First-principles data

According to DFT (PBEsol), NiPd₂CuAu₄ (P4/mmm) (remark: the magnetic order is undecided) has a magnetic moment of 0.0 μB per atom.
According to r2SCAN+rVV10, TiGe2N4 (R-3) has a magnetic moment of 0.0 μB per atom.